First-principles data

Formula  Symmetry  Method  Result
tetragonal Cd3Ir4Fe  P4/mmm, tetragonal  r²SCAN-L  cell volume per atom 16 Å3/atom
tetragonal ordered Cd0.2Hg0.8Se  I-4, tetragonal  hybrid DFT (HSE06)  heat of formation -0.4 eV/atom
Sc5Ag4Zn  P4/mmm  WC  DOS within ~0.2 eV of EF 0.875 states/eV per atom
CoNi2Pt3Al6  Pm  DFT (PBEsol)  DOS within ~0.4 eV of EF 0.460 states/eV per atom